When the Mössbauer hyperfine parameters of 197Au in tetragonal La5AuTe4 (space group I4/m) is calculated with r2SCAN+rVV10, the quadrupole splitting (Au) is -2.39 mm/s, the field gradient Vzz (Au) is -22.5 ×10²¹ V/m² and the field gradient's asymmetry (Au) is 0.00. We ran r2SCAN on the 193Ir Mössbauer spectrum of Ca2IrZn6 (space group P-3m1) and found that its quadrupole splitting (Ir) is -0.12 mm/s, its field gradient Vzz (Ir) is -0.80 ×10²¹ V/m² and its field gradient's asymmetry (Ir) is 0.00. When the Mössbauer hyperfine parameters of 197Au in orthorhombic AuZn2 (space group Cmcm) is calculated with r2SCAN, the quadrupole splitting (Au) is -0.66 mm/s, the field gradient Vzz (Au) is -6.19 ×10²¹ V/m² and the field gradient's asymmetry (Au) is 0.21. When the 193Ir Mössbauer spectrum of LaGd2Mg3Ir2Pt (space group Amm2) is calculated with r2SCAN, the quadrupole splitting (Ir) is 2.77 mm/s, the field gradient Vzz (Ir) is 16.7 ×10²¹ V/m² and the field gradient's asymmetry (Ir) is 0.68. We ran r2SCAN on the Mössbauer hyperfine parameters of 193Ir in orthorhombic Mg8Ir2Bi3 (space group Cmmm) and found that its quadrupole splitting (Ir) is 1.24 mm/s, its field gradient Vzz (Ir) is 8.05 ×10²¹ V/m² and its field gradient's asymmetry (Ir) is 0.06. We ran r2SCAN on the 193Ir Mössbauer spectrum of Sr2IrPt3Sb4 (space group P-4m2) and found that its quadrupole splitting (Ir) is -0.16 mm/s, its field gradient Vzz (Ir) is -1.06 ×10²¹ V/m² and its field gradient's asymmetry (Ir) is 0.00. We ran r2SCAN on the Mössbauer hyperfine parameters of 193Ir in tetragonal CaRuIrC2 (space group I-4m2) and found that its quadrupole splitting (Ir) is 4.65 mm/s, its field gradient Vzz (Ir) is 30.2 ×10²¹ V/m² and its field gradient's asymmetry (Ir) is 0.00. We ran r2SCAN on the Mössbauer hyperfine parameters of 193Ir in monoclinic KIrF5 (space group C2/c) and found that its quadrupole splitting (Ir) is -1.95 mm/s, its field gradient Vzz (Ir) is -12.6 ×10²¹ V/m² and its field gradient's asymmetry (Ir) is 0.22. When the 193Ir Mössbauer spectrum of La2Ir2Zn (space group C2/c) is calculated with r2SCAN, the quadrupole splitting (Ir) is -6.17 mm/s, the field gradient Vzz (Ir) is -35.4 ×10²¹ V/m² and the field gradient's asymmetry (Ir) is 0.91. We ran r2SCAN on the Mössbauer hyperfine parameters of 193Ir in orthorhombic HfTaIr (space group Pmmn) and found that its quadrupole splitting (Ir) is 4.52 mm/s, its field gradient Vzz (Ir) is 28.7 ×10²¹ V/m² and its field gradient's asymmetry (Ir) is 0.35. When the Mössbauer hyperfine parameters of 197Au in rhombohedral AgAuSn (space group R-3m) is calculated with r2SCAN, the quadrupole splitting (Au) is -0.25 mm/s, the field gradient Vzz (Au) is -2.35 ×10²¹ V/m² and the field gradient's asymmetry (Au) is 0.00. When the Mössbauer hyperfine parameters of 193Ir in trigonal NaAgIrF6 (space group P-31c) is calculated with r2SCAN, the quadrupole splitting (Ir) is -6.35 mm/s, the field gradient Vzz (Ir) is -41.2 ×10²¹ V/m² and the field gradient's asymmetry (Ir) is 0.04.